HSE06 ΔSCF on r2SCAN+rVV10 geometries predicts that an F atom (in F6Mo; bonded to Mo, and to Al of the surface; one of 4 alike) of reacted MoF6 (turned into F6MoO (with O from the slab, on Al)) on amorphous Al2O3 with 7.2 F per nm² (coverage 0.90 per nm²) (remark: its lab check passed, but had no case like this; one small patch, and a learned potential made the glass; the surface is metastable, as it has a lower form; other products may be lower) has a F 1s binding energy (referenced to the vacuum level of the adsorbate-free surface, calibrated to one measured line) of 692.64 eV. HSE06 ΔSCF on r2SCAN+rVV10 geometries predicts that an F atom (bonded to Si of the surface) of reacted NF3 (split into CH3F2N (with CH3 from the slab, with no bond to the surface) and F (on Si)) on amorphous SiO2 with 4.1 Si-CH3 per nm² (coverage 0.69 per nm²) (remark: its lab check passed, but had no case like this; one small patch, and a learned potential made the glass; other products may be lower) has a F 1s binding energy (referenced to the vacuum level of the adsorbate-free surface, calibrated to one measured line) of 691.86 eV.